tetragonal GeS2 (I-42d, #122) by the Wannier-Mott model (on r2SCAN's masses and permittivity) -> excitonic binding energy E_B from the Mott–Wannier model 0.258 eV, Wannier-Mott exciton radius 5.1 angstrom
RbNaSe (P4/nmm, #129) by the Wannier-Mott model (on r2SCAN's masses and permittivity) -> excitonic binding energy E_B from the Mott–Wannier model 0.226 eV, Wannier-Mott exciton radius 8.9 angstrom
InBr (Cmcm, #63) by the Wannier-Mott model (on r2SCAN's masses and permittivity) -> excitonic binding energy E_B from the Mott–Wannier model 0.043 eV, Wannier-Mott exciton radius 24.8 angstrom
double perovskite Ba2MgMoO6 by the Wannier-Mott model (on r2SCAN's masses and permittivity) -> excitonic binding energy E_B from the Mott–Wannier model 0.531 eV, Wannier-Mott exciton radius 3.0 angstrom
CuHgAlBr6 (C2, #5) by the Wannier-Mott model (on r2SCAN's masses and permittivity) -> excitonic binding energy E_B from the Mott–Wannier model 0.409 eV, Wannier-Mott exciton radius 4.8 angstrom
RbMgSF (P63mc, #186) by the Wannier-Mott model (on r2SCAN's masses and permittivity) -> excitonic binding energy E_B from the Mott–Wannier model 0.453 eV, Wannier-Mott exciton radius 5.6 angstrom
Na2Sr2O3 (R-3m, #166) by the Wannier-Mott model (on r2SCAN's masses and permittivity) -> excitonic binding energy E_B from the Mott–Wannier model 0.438 eV, Wannier-Mott exciton radius 5.1 angstrom
LiHfON (Pmmn, #59) by the Wannier-Mott model (on r2SCAN's masses and permittivity) -> excitonic binding energy E_B from the Mott–Wannier model 0.123 eV, Wannier-Mott exciton radius 10.7 angstrom
GaSe (C2/m, #12) by the Wannier-Mott model (on r2SCAN's masses and permittivity) -> excitonic binding energy E_B from the Mott–Wannier model 0.084 eV, Wannier-Mott exciton radius 13.7 angstrom